First-principles data

| formula | symmetry | system | method | remark | result |
|---|---|---|---|---|---|
| ordered Hg0.25Cd0.75Se | Pmn21, no. 31 | Cd vacancy (V_Cd), Wyckoff 4b, (x, y, z) = (0.25, 0.67, 0.0) | HSE06 | further charges may be stable | (0/+2) defect level above the top of the valence band 0.43 eV; (0/+2) defect level below the bottom of the conduction band 0.71 eV; (-2/0) defect level above the top of the valence band 0.70 eV; (-2/0) defect level below the bottom of the conduction band 0.44 eV |
| chalcopyrite AgGaSe2 | I-42d, no. 122 | Si replacing Ga (Si_Ga), in the growth limit that most favours this defect | r2SCAN+rVV10 with HSE06 band edges | - | E_f(q = +1, E_F = E_VBM) -0.28 eV; E_f(q = 0, E_F = E_VBM) 1.15 eV; E_f(q = -1, E_F = E_VBM) 3.13 eV |